LaYSc2Ge2O10 in C2
functional: r²SCAN
mean distance from La to its 7 nearest neighbours: 2.567 Å
mean distance from Y to its 7 nearest neighbours: 2.429 Å

La3Ni4Y in Cm
functional: r²SCAN
mean distance from La to its 7 nearest neighbours: 2.977 Å
mean distance from Y to its 7 nearest neighbours: 2.951 Å